At the r²SCAN with HSE06 band edges level, interstitial P in BN (space group F-43m) (remark: a lower state may be missing; a further charge may be stable) shows a lowest stable charge state q of 0.00 e. According to r²SCAN+rVV10, an antipolar Pbca HfO2 (201) slab in vacuum (7 cation layers) (indexed on a 10.0 × 5.2 × 5.0 Å cell, bare) (remark: not checked against measurements) has a layer-averaged cation Bader charge (cation layer 1 from the surface, mean of top and bottom) of 2.58 e, a layer-averaged cation Bader charge (cation layer 2 from the surface, mean of top and bottom) of 2.65 e, a layer-averaged cation Bader charge (cation layer 3 from the surface, mean of top and bottom) of 2.66 e and a layer-averaged cation Bader charge (cation layer 4 from the surface, mean of top and bottom) of 2.66 e. According to rev-vdW-DF2, cyclo-[C(CHCH3)CHCHCHCH] on Al-terminated RuAl(100) (remark: this method missed its lab check on binding energies) has a ΔG_ads (harmonic approximation, 200 °C, 10 Pa) of -1.23 eV, a ΔG_ads (harmonic approximation, 300 °C, 10 Pa) of -0.94 eV and a ΔG_ads (harmonic approximation, 400 °C, 10 Pa) of -0.65 eV. According to r²SCAN+rVV10, sphalerite-structure Al0.75Sc0.25N:La (4.17 at.% of cations) (stress-free, one quasi-random Al34Sc12La2N48 cell) has a mean Al charge state from Bader partitioning, positive for electron loss of 2.48 e, a mean Sc charge state from Bader partitioning, positive for electron loss of 1.86 e, a mean La charge state from Bader partitioning, positive for electron loss of 1.78 e and a mean N charge state from Bader partitioning, positive for electron loss of -2.30 e.